Computed values

1. monoclinic hafnium(IV) oxide (space group No. 14), Cu interstitial defect neighboring a Lu-for-Hf substitution: PBE0 Eb (positive means attraction) for Lu(Hf)⁻ + Cu(i)³⁺ → (Lu(Hf)-Cu(i))²⁺ 0.88 eV, Eb (positive means attraction) for Lu(Hf)⁻ + Cu(i)²⁺ → (Lu(Hf)-Cu(i))⁺ 0.61 eV, Eb (positive means attraction) for Lu(Hf)⁻ + Cu(i)⁺ → (Lu(Hf)-Cu(i))⁰ 0.34 eV, Eb (positive means attraction) for Lu(Hf)⁻ + Cu(i)⁻ → (Lu(Hf)-Cu(i))²⁻ 0.00 eV
2. baddeleyite (zirconium(IV) oxide), Y-for-Zr substitution neighboring a C-for-O substitution: hybrid DFT (HSE06) Eb (positive means attraction) for C(O)³⁺ + Y(Zr)⁻ → (C(O)-Y(Zr))²⁺ 0.89 eV, Eb (positive means attraction) for C(O)⁺ + Y(Zr)⁻ → (C(O)-Y(Zr))⁰ 0.46 eV, Eb (positive means attraction) for C(O)⁰ + Y(Zr)⁻ → (C(O)-Y(Zr))⁻ 0.14 eV, Eb (positive means attraction) for C(O)²⁻ + Y(Zr)⁻ → (C(O)-Y(Zr))³⁻ -0.78 eV
3. GaN (gallium mononitride), In-for-Ga substitution neighboring a F-for-N substitution: hybrid DFT (HSE06) Eb (positive means attraction) for Fermi energy at the valence band edge 0.10 eV, Eb (positive means attraction) for Fermi energy at mid-gap 0.10 eV, Eb (positive means attraction) for Fermi energy at the conduction band edge 0.76 eV, Eb (positive means attraction) for neutral defects 0.76 eV
4. low quartz (silicon(IV) oxide), F interstitial defect neighboring a B-for-Si substitution: DFT (r2SCAN) (remark: B_Si–F_i can rearrange into a lower defect; F_i can rearrange into a lower defect) Eb (positive means attraction) for B(Si)⁻ + F(i)⁰ → (B(Si)-F(i))⁻ 0.61 eV
5. β-Ga2O3 (space group C2/m), Zn on Ga's site next to interstitial Li: hybrid DFT (HSE06) Eb (positive means attraction) for Fermi level at the host's own trapped hole's level 0.00 eV, Eb (positive means attraction) for Fermi energy at mid-gap 0.75 eV, Eb (positive means attraction) for Fermi energy at the conduction band edge 0.75 eV, Eb (positive means attraction) for neutral defects 3.95 eV
6. α-aluminum(III) oxide (space group No. 167), Ge-for-Al substitution neighboring a Ge-for-Al substitution: DFT (r2SCAN) Eb (positive means attraction) for Ge(Al)⁺ + Ge(Al)⁺ → (Ge(Al)-Ge(Al))²⁺ -0.42 eV, Eb (positive means attraction) for Ge(Al)⁻ + Ge(Al)⁺ → (Ge(Al)-Ge(Al))⁰ 0.68 eV, Eb (positive means attraction) for Ge(Al)⁻ + Ge(Al)⁻ → (Ge(Al)-Ge(Al))²⁻ -0.24 eV
7. ordered Hf0.5Zr0.5O2 (space group No. 7), F-for-O substitution neighboring an Al-for-Zr substitution, ordered arrangement of the alloy atoms: hybrid DFT (HSE06) Eb (positive means attraction) for Fermi energy at mid-gap 0.56 eV, Eb (positive means attraction) for Fermi energy at the conduction band edge 0.25 eV, Eb (positive means attraction) for neutral defects 4.80 eV
8. 4H-carborundum, F interstitial defect neighboring a native C interstitial: hybrid DFT (HSE06) (remark: the host may rearrange around C_i–F_i(0)) Eb (positive means attraction) for C(i)⁺ + F(i)⁻ → (C(i)-F(i))⁰ 1.55 eV